DFT results

ordered Sn0.5Ge0.5Sc2Te4 (C222, no. 21) by DFT-PBE -> longest distance from Ge to its first shell of neighbours 3.027 Å
PdNiGe2 (Pmc21, no. 26) by DFT-r2SCAN -> longest distance from Ge to its first shell of neighbours 2.891 Å
ordered Ge0.375Si0.625 (Amm2, no. 38), +4.5% isotropic strain within the (001) plane by DFT-r2SCAN -> longest distance from Ge to its first shell of neighbours 2.454 Å, strain normal to the (001) plane -3.297 %
ordered GeSe0.5S0.5 (Pmc21, no. 26) by rev-vdW-DF2 -> longest distance from Ge to its first shell of neighbours 2.606 Å
ordered Sn0.5Ge0.25Si0.25 (Pmm2, no. 25) by DFT-r2SCAN -> longest distance from Ge to its first shell of neighbours 2.644 Å
ordered Sn0.5Ge0.5Si2N4 (Pm, no. 6), -1% isotropic strain within the (001) plane by DFT-PBE -> longest distance from Ge to its first shell of neighbours 1.859 Å, strain normal to the (001) plane 0.689 %
Ge2BiSb3Te8 (Pm, no. 6), +1.5% isotropic strain within the (001) plane by rev-vdW-DF2 -> longest distance from Ge to its first shell of neighbours 2.895 Å, strain normal to the (001) plane -1.639 %
ordered Zr0.5Ti4.5Ge3 (Amm2, no. 38) by DFT-r2SCAN -> longest distance from Ge to its first shell of neighbours 3.105 Å